First-principles data

Q: What does HSE06 hybrid DFT give for SnSiO4 (Cmmm)?
A: The lattice constant a is 6.241 Å, the lattice constant b is 6.414 Å and the lattice constant c is 2.936 Å.

In the lab, WRh3 (P63/mmc) shows a = 5.453, c = 4.35 Å (MgCd3 type, ordered by annealing at 1200 C, X-ray diffraction).
Task: estimate the r2SCAN meta-GGA result for WRh3 (P63/mmc).
Answer: lattice constant a 5.472 Å and lattice constant c 4.351 Å

Q: What does DFT (PBEsol) give for an In-on-Pd substitution (InPd) in PdSe₂ (#61) (substituted fraction x = 1/8)?
A: The lattice constant a is 6.218 Å, the lattice constant b is 6.215 Å, the lattice constant c is 6.217 Å, the mean distance from the doped site to its 6 nearest neighbours is 2.769 Å and the change in volume per atom is 3.804 %.

Task: estimate the r2SCAN meta-GGA result for Li substituting for Pd (10-fold site) in Ca2Pd6Sb (C2/m) (1 in 24).
Answer: lattice constant a 9.904 Å, lattice constant b 5.696 Å, lattice constant c 6.272 Å, mean distance from the doped site to its 10 nearest neighbours 2.816 Å and change in volume per atom -0.003 %

Q: What does r2SCAN meta-GGA give for AuCu₆Sn₅ (#6)?
A: The lattice constant a is 4.098 Å, the lattice constant b is 5.047 Å and the lattice constant c is 10.68 Å.

Q: What does r2SCAN meta-GGA give for Sc₃Pt₂Sn₃ (#157)?
A: The lattice constant a is 7.442 Å and the lattice constant c is 3.403 Å.

Q: What does r2SCAN meta-GGA give for ordered Mg₀.₂₅Cd₀.₅Hg₀.₂₅Te (#6)?
A: The lattice constant a is 7.974 Å, the lattice constant b is 4.647 Å and the lattice constant c is 7.987 Å.

Task: estimate the r2SCAN meta-GGA result for a Fe-on-Ru substitution (FeRu) in MgRuAs (#129) (substituted fraction x = 1/8).
Answer: lattice constant a 4.121 Å, lattice constant c 5.922 Å, mean distance from the doped site to its 12 nearest neighbours 2.687 Å and change in volume per atom -1.265 %

Q: What does DFT (PBEsol) give for Cd substituting for Sb in a sheet of Bi4Sb2SeTe8 (1 in 4)?
A: The lattice constant a is 4.278 Å, the lattice constant b is 11.31 Å, the height between the outermost atoms is 7.599 Å and the change in area per atom is -0.583 %.

Task: estimate the r2SCAN meta-GGA result for Au₄Cu (#139).
Answer: lattice constant a 2.881 Å, lattice constant c 19.68 Å, density 17.31 g/cm³, mean distance to the nearest neighbour 2.759 Å and shortest distance between two atoms 2.677 Å

Task: estimate the DFT (PBEsol) result for a Ga-on-Co substitution (GaCo) (next to 4 Co, 4 Pd and 4 Pt) in Co₄Pt₃Pd (#123) (x_Ga = 12.5%).
Answer: lattice constant a 2.670 Å, lattice constant c 14.65 Å, mean distance from the doped site to its 12 nearest neighbours 2.660 Å and change in volume per atom 1.303 %

Task: estimate the r2SCAN meta-GGA result for Rb₄PtAs₂ (#12).
Answer: lattice constant a 10.17 Å, lattice constant b 5.874 Å, lattice constant c 9.995 Å, density 4.059 g/cm³, mean distance to the nearest neighbour 3.028 Å and mean distance from As to its nearest neighbour 2.340 Å